nickel monosilicide (space group No. 62), niobium atoms randomly occupying nickel lattice sites, 3.1 per 100 lattice sites, or 6% of the Ni sites; DFT-PBEsol; shortest distance from Nb to the nearest Nb: 2.66 Å; shortest distance from Nb to the nearest Ni: 2.61 Å; shortest distance from Nb to the nearest Si: 2.43 Å; shortest distance from Ni to the nearest Ni: 2.49 Å; shortest distance from Ni to the nearest Si: 2.17 Å; shortest distance from Si to the nearest Si: 2.38 Å